DFT results

At the LAK on r2SCAN geometries level, an O atom (bonded to 1 In, 1 Ga and 1 Zn; 3.70 Å from the defect) at an O vacancy (charge 0; the missing O was bonded to 3 In; nearest metals In at 1.8 Å, In at 1.9 Å, In at 2.3 Å, Ga at 3.2 Å and Zn at 3.6 Å) in a-InGaZnO4 (low density, 4.75 g/cc) (remark: such values missed their lab check; a learned potential made the glass) shows a quadrupole coupling C_Q of ¹⁷O of 3.55 MHz.